First-principles data

[DFT-PBEsol] Ti2ZnSi (Pmmm), (110) surface, 8.9 Å film: N(E) within ~0.2 eV of EF = 1.017 states/eV per atom
[PBE+D3(BJ)] ordered Ta0.5Nb0.5SeTe (P-6m2), Ga_{Nb}, 1 of 4 replaced: lattice constant a = 3.554 Å, lattice constant c = 12.94 Å, mean dopant-site bond length (CN = 6) = 2.681 Å, ΔV_atom/V_atom = 1.228 %
[MACE-MPA-0+D3(BJ) (machine-learned potential)] InSe (Pnnm), (010) surface, 5.5 Å film: specific surface energy = 0.50 J/m^2
[HSE06@PBE] (10-10) w-aluminum nitride surface, 13.5-Å-thick slab: electron affinity χ = 2.62 eV [lab value: AlN (wurtzite, P63mc): electron affinity = 1.9 eV (298 K)]
[DFT-PBE] AgCuNiSn (Pm), In substituting for Ag (next to 2 Ag, 2 Cu, 4 Ni and 4 Sn), 12.5% In: N(E) within ~0.4 eV of EF = 0.427 states/eV per atom
[DFT-HSE06] Nb2Li16N8O (R-3): calculated widest DOS gap near the Fermi level EF = 4.499 eV, calculated occupied-unoccupied gap = 4.499 eV
[DFT (LDA)] ordered Sn0.5Ge0.5Se (Pmc21) (remark: doubtful: it includes the strain energy of another functional's geometry): formation energy per atom = -0.30 eV atom⁻¹
[DFT-PBEsol] MnNa2Cl4 (Pbam): total magnetic moment per atom = 0.71 μB per atom
[SevenNet-0 (machine-learned potential)] MnFeCo (P3m1): average volume per atom = 10.8 A^3/atom
[MACE-MPA-0 (machine-learned potential)] (110) AlCo2Ti surface (P4/mmm), 8.3-Å-thick slab: specific surface energy = 1.91 J/m^2
[DFT-PBE] (110) FeMnV2 surface (P4/mmm), 4.0-Å-thick slab (remark: doubtful): work function φ = 4.58 eV
[RPBE] BiSrO2Cl (Cmcm), Se_{Cl}, 25% Se-doped: total spin magnetic moment of the cell = 1 Bohr magnetons, highest spin moment of any atom = 0.459 Bohr magnetons